AgCa₃Pd₂ in P4/mmm, no. 123, Cu_Ag center, 1 out of 4
functional: r2SCAN
near-Fermi-level density of states (DOS, window half-width ≈ 0.4 eV): 0.377 states/eV per atom

AlAu₆Ga₂Sr₃Zn₃ in F222, no. 22
functional: PBEsol
near-Fermi-level density of states (DOS, window half-width ≈ 0.4 eV): 0.456 states/eV per atom
ΔE_mix vs. I4̄m2 SrAu₂ZnGa and I4̄m2 SrAu₂ZnAl: -0.916 meV per atom

ClCuIn₂Se₃ in Cm, no. 8, (010) face, d_slab = 4.1 Å
functional: LDA
calculated band gap: 0.96 eV

CaFeNiSi₂ in I4̄m2, no. 119
functional: PBEsol
remark: without LO-TO splitting
highest optical phonon frequency at Γ: 400 1/cm

AgBi3O4Br2 in Amm2, neutral Br vacancy (20-fold site), 30-atom cell, from the pure elements
functional: r²SCAN+D3(BJ)
formation energy E_f: 3.63 eV

ordered W₀.₅Mo₀.₅S₁.₅Se₀.₅ in P3̄m1, no. 164
functional: B3LYP
calculated maximum bandgap in the neighbourhood of the Fermi energy: 1.524 eV
calculated gap between the highest occupied and lowest unoccupied levels: 1.524 eV

CsHgNaTe₂ in I4̄m2, no. 119, neutral Na_Hg center, 45-atom cell, μi = μi(pure element)
functional: PBEsol
formation energy E_f: -0.33 eV

GePtSb in P2₁/c, no. 14, (001) face, d_slab = 8.8 Å
functional: PBEsol
surface energy: 0.99 J/m2

Al₃Nb₂Zn in P6₃/mmc, no. 194, (101̄0) face, d_slab = 13.3 Å
functional: optB88-vdW
remark: doubtful: it includes the strain energy of another functional's geometry
surface energy: 1.89 J/m2

RbNa5As2 in Immm
functional: MACE-MPA-0 (machine-learned potential)
cell volume per atom: 32.4 Å³ per atom

Fe₅Sb₄ in I4/m, no. 87, (110) face, d_slab = 13.1 Å
functional: PBEsol
WF: 4.52 eV

WRuB4 in P-6m2, (11-20) surface, 5.8 Å film
functional: PBEsol+DMFT
long-time d-shell moment in the paramagnet (maximum over sites): 0.080 μB
maximum instantaneous local moment of a d shell: 1.538 μB
quasiparticle mass enhancement factor m*/mb: 1.050

NdNiSb₂ in P4/nmm, no. 129
functional: PBEsol+U
total magnetic moment per atom: 0.95 Bohr magnetons per atom

ordered Hf₀.₂₅Zr₀.₂₅Ti₁.₅Mn in I4/mmm, no. 139
functional: PBEsol
formation energy per atom: -0.17 eV/atom

Ag₆Ba₂In in P3̄m1, no. 164
functional: MACE-MPA-0 (machine-learned potential)
stiffness matrix element C44: 20.36 GPa
Poisson's ratio from the Hill-averaged bulk and shear moduli: 0.349
longitudinal wave speed cL in a polycrystal: 2.707 km/s
shear sound speed (polycrystalline): 1.303 km/s
θD from elastic constants: 147.3 K

CuNiSi₂Zr in I4̄m2, no. 119, (100) face, d_slab = 5.6 Å
functional: r²SCAN+rVV10
near-Fermi-level density of states (DOS, window half-width ≈ 0.2 eV): 0.881 states/eV per atom

Cs₂PbSe₆Sn in P1, no. 1
functional: LDA
calculated band gap: 0.40 eV

Nb5W3 in P4/mmm, neutral Nb vacancy (site 1 of 3), 32-atom cell
functional: HSE06
near-Fermi-level density of states (DOS, window half-width ≈ 0.4 eV): 0.822 states/eV per atom

MgSn₃ in I4/mmm, no. 139, Bi_Sn center (site 2 of 2), 1 out of 24
functional: HSE06
energy of substitution: 0.06 eV

Ga₄LaSc₂ in Immm, no. 71, (001) face, d_slab = 8.8 Å
functional: HSE06
calculated band gap: 0.00 eV

C₈Hf₇Sr in Fmmm, no. 69, close dopant pair
functional: PBEsol
remark: doubtful
binding energy Eb of the defect pair (negative for attraction): -0.419 eV

Cu₅Mg in C2/m, no. 12, (110) face, d_slab = 10.0 Å
functional: HSEsol
near-Fermi-level density of states (DOS, window half-width ≈ 0.2 eV): 0.262 states/eV per atom

As₂In₂Mg in P6₃/mmc, no. 194
functional: r2SCAN
near-Fermi-level density of states (DOS, window half-width ≈ 0.2 eV): 0.054 states/eV per atom

SnGe5 in Cmc21
functional: HISS
calculated band gap: 0.57 eV

In₂Pd₃S₂ in R3̄m, no. 166, neutral V_S center, 28-atom cell, μi = μi(pure element)
functional: MS-B86bl
remark: doubtful: it includes the strain energy of another functional's geometry
formation energy E_f: 1.65 eV

Hf₂S₈SnTa in P3m1, no. 156, Sb_Hf center (site 2 of 2), 1 out of 8
functional: r²SCAN+D3(BJ)
energy of substitution: 5.25 eV

Ti3Pt5 in P4/mmm, (110) surface, 4.7 Å film
functional: r2SCAN
calculated band gap: 0.00 eV

CuGeSr in P6₃/mmc, no. 194, neutral V_Ge center, 24-site supercell
functional: r2SCAN
near-Fermi-level density of states (DOS, window half-width ≈ 0.4 eV): 0.512 states/eV per atom

FeSb₅Zr₁₀ in C2, no. 5, Sc_Zr center (6-fold site), 1 out of 20
functional: HSE06
remark: doubtful: it includes the strain energy of another functional's geometry
energy of substitution: -0.09 eV

Br₆CrMgRb in P312, no. 149
functional: HSE06
total magnetic moment per atom: 0.33 Bohr magnetons per atom

CuSn₄ in P4/nbm, no. 125
functional: PBEsol
near-Fermi-level density of states (DOS, window half-width ≈ 0.2 eV): 0.423 states/eV per atom

P₃Pd₄Sr₂Zn in C222, no. 21, Au_Pd center (site 1 of 3), 1 out of 12
functional: PET-OMAD-S (machine-learned potential)
energy of substitution: 0.68 eV